{"compound": "single Cl atom adsorbed on graphene", "method": "rev-vdW-DF2", "remark": "the same calculation in r2SCAN+rVV10 missed its lab check on barriers", "activation energy for adatom hopping along the easiest direction [eV]": 0.010}
{"compound": "Cu", "space_group": "Fm-3m", "system": "isolated 2.32 nm thick (100) slab, conduction along [001] at 300 K, 13 atomic planes thick", "method": "DFT-r2SCAN", "remark": "not checked against measurements", "Sharvin conductance per unit width with EF shifted by -0.2 eV [G₀/nm]": 30.7, "Sharvin conductance per unit width with EF shifted by -0.1 eV [G₀/nm]": 31.2, "Sharvin conductance per unit width with EF shifted by +0.1 eV [G₀/nm]": 31.9, "Sharvin conductance per unit width with EF shifted by +0.2 eV [G₀/nm]": 32.4}
{"compound": "borophosphosilicate glass (Si28B6P4O75, B:P:Si = 3:2:14)", "system": "one HF molecule, guest stationary in the most stable position of one cell, its centre 2.12 Å from the nearest atom of the empty glass, nearest guest–host pair H–O at 1.47 Å", "method": "r2SCAN+rVV10", "remark": "the glass is a bond-switching model; for the intact gas, which may also react with the glass", "highest harmonic frequency of the guest (host atoms fixed) [cm-1]": 2710, "2nd highest harmonic vibrational wavenumber of the guest in the rigid glass [cm-1]": 1030, "guest harm. vib. freq. (3rd highest, glass fixed) [cm-1]": 920, "harmonic wavenumber ν̃ of the 4th highest guest mode in a rigid glass matrix [cm-1]": 310, "harmonic wavenumber ν̃ of the 5th highest guest mode in a rigid glass matrix [cm-1]": 200, "harmonic wavenumber ν̃ of the 6th highest guest mode in a rigid glass matrix [cm-1]": 150}
{"compound": "WOI3", "space_group": "Pnnm", "method": "r2SCAN+rVV10//rev-vdW-DF2", "remark": "not checked against measurements; open d shells are described poorly without a U", "formation free energy at 200 °C, harmonic approximation, from elemental solid W plus O2 and I2 gases at 1 and 1 bar respectively [eV atom⁻¹]": -0.677, "formation free energy at 300 °C, harmonic approximation, from elemental solid W plus O2 and I2 gases at 1 and 1 bar respectively [eV atom⁻¹]": -0.612, "formation free energy at 400 °C, harmonic approximation, from elemental solid W plus O2 and I2 gases at 1 and 1 bar respectively [eV atom⁻¹]": -0.548}